First-principles data

monoclinic LiScN2Cl2 (P2_1/c) | DFT (LDA) | calculated bandgap: 0.00 eV
orthorhombic Ag5InSn2 (Pmm2), at 1 GPa | SCAN | N(E) within ~0.2 eV of EF: 0.247 states/eV per atom
rhombohedral GeAs2STe3 (R3m) | r2SCAN+rVV10 (remark: doubtful: it includes the strain energy of another functional's geometry) | formation enthalpy: -0.01 eV atom⁻¹
Au3CuSn4 (P2/m), +1.5% uniaxial strain along [001] | DFT-r2SCAN | length of lattice vector a: 5.448 angstrom | cell length b: 4.276 angstrom | unit cell dimension c: 7.553 angstrom | volumetric mass density: 10.66 g/cc | mean distance to the closest neighbouring atom: 2.743 angstrom | shortest Au nearest-neighbour distance: 2.724 angstrom
orthorhombic CuBiF4 (Cmmm) | SevenNet-l3i5 (machine-learned potential) (remark: doubtful: it relaxed to a cell whose proportions differ from the given one's by over 8%) | average volume per atom: 16.0 Å3/atom
hexagonal Li2AgF3 (P6_3/mcm) | PET-MAD-S 1.6 (machine-learned potential) | K0: 65 GPa
trigonal HfSiC2 (P3m1), +2.25% shear strain between [1-100] and [0001] | HSE06@PBE | calculated minimum direct energy gap: 1.980 eV
NiIn2S4 (Fd-3m) | DFT-PBEsol | length of lattice vector a: 10.37 angstrom | volumetric mass density: 4.963 g/cc | mean distance to the closest neighbouring atom: 2.325 angstrom [observed: a = 10.518 Å (spinel), density 4.8 g/cm³ (inverse spinel)]